Simulation summary

We ran LDA on a sheet of monoclinic In₂Ga₄Te₅Se (Cm, monoclinic) (1 layer) and found that its average electron effective mass is 0.23 m₀.
When the (001) facet of orthorhombic iron monoaluminide (FeAl) (Imma, orthorhombic) (12.3 Å film) is calculated with r2SCAN, the mean nearest-neighbour distance is 2.470 Å, the geometric slab thickness excluding atomic radii is 10.40 Å and the minimum atomic pair distance r_min is 2.377 Å.
We ran HSE03 on monoclinic Zr₃FeCu(100) surface (C2/m, monoclinic) (3.9 Å film) and found that its density of states N(E) averaged over approximately E_F ± 0.2 eV is 0.867 states/eV per atom.
When tetragonal Ti₂Pt₉In (P4/mmm, tetragonal) is calculated with rSCAN, the density of states N(E) averaged over approximately E_F ± 0.4 eV is 0.396 states/eV per atom.
We ran PBEsol on the (100) surface of SrVCoP2 (I-4m2) (7.6 Å film) and found that its surface energy γ is 1.53 J/m².
When a neutral Zn vacancy (site 2 of 6) in Zn2SSe (Pm) (24-atom cell, from the pure elements) is calculated with HSE06 (remark: doubtful: it includes the strain energy of another functional's geometry), the ΔE_f is 4.91 eV.
We ran HSE06 on the point defect Si_Ga in orthorhombic La₄GaSn₃ (Pmm2, orthorhombic) (1 in 4) and found that its energy of substitution is -0.03 eV.
We ran optB88-vdW on cubic RuRh₃(311) surface (Pm-3m, cubic) (9.1 Å film) and found that its density of states N(E) averaged over approximately E_F ± 0.2 eV is 1.524 states/eV per atom.
When the neutral point defect Ca_Al in rhombohedral CaCuZnAl (R3m, rhombohedral) (32-atom cell) is calculated with HSE06, the density of states N(E) averaged over approximately E_F ± 0.4 eV is 0.343 states/eV per atom.
We ran LDA on the point defect Li_Ag in tetragonal AgCu₆ (I4/mmm, tetragonal) (1 in 5) (remark: doubtful: it includes the strain energy of another functional's geometry) and found that its energy of substitution is -0.96 eV.
We ran HSE03 on tetragonal Nb₂W(001) surface (I4/mmm, tetragonal) (14.6 Å film) and found that its density of states N(E) averaged over approximately E_F ± 0.2 eV is 0.797 states/eV per atom.
When Ti substituting for V (site 2 of 2) in V4InC2As (P-6m2) (1 in 16) is calculated with r²SCAN+rVV10, the density of states N(E) averaged over approximately E_F ± 0.4 eV is 0.580 states/eV per atom.
When Td-tungsten ditelluride is calculated with HSE06, the density of states N(E) averaged over approximately E_F ± 0.4 eV is 0.140 states/eV per atom.
We ran r2SCAN on Hf substituting for Sc in LaScTiIr2 (I-4m2) (1 in 5) and found that its energy of substitution is -0.02 eV.
When monoclinic NbV₃O₁₀ (Pm, monoclinic) is calculated with PBEsol (remark: doubtful: it includes the strain energy of another functional's geometry), the heat of formation is -2.37 eV per atom.
We ran HSE06 on tetragonal BaMg₂As₂(100) surface (I4/mmm, tetragonal) (17.2 Å film) and found that its surface energy γ is 0.92 J/m².
We ran HSE06 on tetragonal Mg₂CdZnSe₄(100) surface (I-42m, tetragonal) (8.9 Å film) and found that its theoretical E_g is 1.17 eV.
When the point defect In_B (site 3 of 3) in orthorhombic AlBN₂ (Imm2, orthorhombic) (12.5% In) is calculated with HSE06+D3(BJ), the theoretical maximum gap around the Fermi energy is 3.556 eV and the theoretical electronic gap between occupied and empty levels is 3.556 eV.
When the point defect Se_Cl (6-fold site) in tetragonal CsLiCl₂ (P4/nmm, tetragonal) (1 in 16) is calculated with r²SCAN+D4, the total spin magnetic moment of the cell is 1 μB and the maximum local spin moment is 0.592 μB.
When trigonal Ba₃Hf₂ZrO₉ (P-3m1, trigonal) is calculated with PBE0, the theoretical maximum gap around the Fermi energy is 5.760 eV and the theoretical electronic gap between occupied and empty levels is 5.760 eV.
We ran r2SCAN on the point defect Sr_Ca in orthorhombic Ca₂In₈Sn (Cmmm, orthorhombic) (1 in 6) and found that its density of states N(E) averaged over approximately E_F ± 0.4 eV is 0.465 states/eV per atom.
We ran HSE06 on the point defect P_V in zircon scandium vanadate (1 in 6) and found that its cell parameter a is 6.750 Å, its cell length c is 6.046 Å, its mean dopant-site bond length (CN = 4) is 1.543 Å and its ΔV/V (per-atom volumes) is -1.578 %.
When the (101) surface of VPt (P4/mmm) (19.8 Å film) is calculated with PBEsol, the work function φ is 5.11 eV.
We ran PBEsol on TiWNi2Si2 (P21/m) and found that its density of states N(E) averaged over approximately E_F ± 0.4 eV is 0.621 states/eV per atom.
When BaAgBiS3 (P21/m) is calculated with HSE06, the V/N is 26.4 Å³/atom.
We ran PBEsol on orthorhombic Cd₅STe₄(100) surface (Imm2, orthorhombic) (6.7 Å film) and found that its E_vac − E_VBM is 5.37 eV.
When rhombohedral Cs₅CuAs₂(10-10) surface (R-3m, rhombohedral) (8.8 Å film) is calculated with r²SCAN+D3(BJ)-ATM, the work function φ is 1.44 eV.
We ran LDA (VWN) on monoclinic Ca₄IrCu(001) surface (C2/c, monoclinic) (10.6 Å film) (remark: doubtful: it includes the strain energy of another functional's geometry) and found that its surface energy γ is 0.86 J/m².
When rhombohedral ZnHfN₂(11-20) surface (R-3m, rhombohedral) (9.9 Å film) is calculated with HSE06, the theoretical lowest direct band-gap energy E_dir is 2.585 eV.
We ran PET-OMat-S (machine-learned potential) on the point defect Hf_V in L12 VCo₃ (1 in 8) and found that its energy of substitution is -0.20 eV.
We ran r2SCAN on orthorhombic ScZrRuIr (Imm2, orthorhombic) and found that its theoretical E_g is 0.00 eV.
We ran PBEsol on tetragonal Ca₂PtAu(110) surface (P4/mmm, tetragonal) (12.4 Å film) (remark: doubtful) and found that its density of states N(E) averaged over approximately E_F ± 0.2 eV is 0.457 states/eV per atom.